Calculated properties

Crystal; Symmetry; System; Method; Remark; Result; observed
4H-ZnS; P63mc; -; LDA; -; "unit-cell edge length a 3.740 Å; unit-cell parameter c 12.26 Å"; a = 3.82, c = 12.48 Å (4H)
Al5Ta; P6_322; -; GGA-PBE; -; "unit-cell edge length a 5.009 Å; unit-cell parameter c 9.018 Å"; -
zinc-blende AlP; -; -; GFN1-xTB (tight binding); -; atomic volume 21.5 Å^3/atom; -
Ta2Nb2C3; R3m; -; r²SCAN+rVV10; -; DOS near EF (about ±0.4 eV) 0.326 states/eV per atom; -
ZrO2; P4_2/nmc; (100) facet, film 3.6 angstroms in thickness; r²SCAN; doubtful: it includes the strain energy of another functional's geometry; surface energy per unit area 1.03 J/m²; ZrO2 (tetragonal, P42/nmc): mean surface energy = 0.9 J/m² (nanostructure, surface enthalpy, nanocrystalline samples, area from XRD crystallite size, oxide melt solution calorimetry)
MoW2; Fmmm; (001) facet, film 20.0 angstroms in thickness; PW91; -; workfunction 4.81 eV; -
SnGaInCd3O8; Cm; -; GGA-PBE; doubtful: it includes the strain energy of another functional's geometry; formation enthalpy -1.34 eV atom⁻¹; -
Ni5Zr; F-43m; Co_Ni defect (16-fold site), substituted fraction x = 1/20; LDA; -; substitution energy E_sub 0.51 eV; -
Hg2CdS3; P3m1; (11-20) facet, film 8.5 angstroms in thickness; Stillinger-Weber (force field); -; surface energy per unit area 0.75 J/m²; -
PbTiBa2O6; Fm-3m; Y_Ba defect, substituted fraction x = 1/6; GGA-PBEsol; -; "unit-cell edge length a 8.268 Å; per-atom volume change ΔV/V0 0.413 %"; -
Rb4F2BrCl; P4/m; -; SevenNet-0 (machine-learned potential); -; B0 14 GPa; -
Mo2W; I4/mmm; (110) facet, film 6.7 angstroms in thickness; r²SCAN; -; workfunction 4.76 eV; -
HfTi; Cm; -; GGA-PBEsol; -; "unit-cell edge length a 10.93 Å; length of lattice vector b 3.058 Å; unit-cell parameter c 7.116 Å"; -
ZnO; Imm2; N_O defect, doped with 25% nitrogen and biaxially strained by -4.5% in the (110) plane; GGA-PBE; doubtful; "total spin magnetic moment of the cell 0.163 Bohr magnetons; maximum site-projected spin moment 0.029 Bohr magnetons"; -
NbHfS4; P2/m; 2D form, number of layers: 1; RPBE; -; workfunction 5.37 eV; -
Al3InN4; P3m1; Zn_Al defect (site 1 of 3), substituted fraction x = 1/12; r²SCAN; -; substitution energy E_sub 4.46 eV; -
pyrite-type NiAs2; -; -; PET-OMat-S (machine-learned potential); -; "longitudinal acoustic velocity (polycrystalline average) 5.059 km s⁻¹; shear sound speed (polycrystalline) 2.621 km s⁻¹; Debye temperature ΘD from the average sound velocity 345.4 K"; -
β-BeO; -; neutral V_O defect, 32-atom supercell, Be-rich conditions; GGA-PBEsol; -; ΔEf 1.78 eV; -
InCoZr6Sb; P-62m; -; MACE-MPA-0 (machine-learned potential); -; atomic volume 21.3 Å^3/atom; -
Al6Ni3CoRu2; Cmmm; (010) facet, film 12.5 angstroms in thickness; r²SCAN+rVV10; -; DOS near EF (about ±0.2 eV) 0.409 states/eV per atom; -
SrSi; Cmcm; (100) surface, 9.4 Å film; LDA; -; workfunction 3.36 eV; -
Ti4CN; I-4m2; -; GGA-PBEsol; -; DOS near EF (about ±0.2 eV) 0.522 states/eV per atom; -
zinc-blende AlAs; F-43m; (110) facet, film 10.0 angstroms in thickness; RPBE; -; computed Eg 0.79 eV; bulk AlAs (F-43m): band gap = 2.16 eV (approximate)
NbMoS4; P-6m2; neutral V_Nb defect, 24-atom supercell at -1.2% (0001) epitaxial strain; GFN1-xTB (tight binding); -; DOS near EF (about ±0.4 eV) 0.465 states/eV per atom; -
Zn4SiGe3N8; P1; -; GGA-PBE; -; formation enthalpy -0.23 eV atom⁻¹; -
LiFeP; P4/nmm; As substituting for P, 1 in 8; GGA-PBE; -; "unit-cell edge length a 3.710 Å; unit-cell parameter c 5.929 Å; average bond length at the dopant site (4 nearest neighbors) 2.339 Å; per-atom volume change ΔV/V0 1.173 %"; -
CsI; Fm-3m; (110) surface, 16.7 Å film; GGA-PBEsol; -; ionisation energy 5.18 eV; CsI (Pm-3m): ionisation energy = 6.45 eV (photoelectric threshold)
WSSe; P-3m1; 2D form, N = 3 layers; HSE06@PBE; doubtful; electron affinity (EA) 4.02 eV; -
PbSe; Cmcm; 2D form, N = 2 layers; GGA-PBEsol; -; electron affinity (EA) 3.50 eV; PbSe (Fm-3m): electron affinity = 4.2 eV
Mo2WTaSe8; P3m1; -; PBE+D3(BJ); -; "unit-cell edge length a 3.317 Å; unit-cell parameter c 25.38 Å"; -
AlInSc2O6; R3; neutral O_i defect, relative to the pure elements, supercell of 40 atoms; GGA-PBE; -; ΔEf 2.00 eV; -
LiBaBi; P-62m; (10-10) surface, 14.5 Å film; HSE06@PBE; -; computed Eg 0.97 eV; -